Within DFT-LDA, Rb3Cr3Se2S4 (P1) is found to have a net magnetic moment μ of 0.75 μB/atom.